Formula  Symmetry  Theory  Remark  Energy relative to the composition-weighted average of Mg2Pt6B and Mg2Pd6B in their Fm-3m forms [meV atom⁻¹]
Mg2Pd2Pt4B  I4/mmm  DFT (LDA)  doubtful: it includes the strain energy of another functional's geometry  -15.47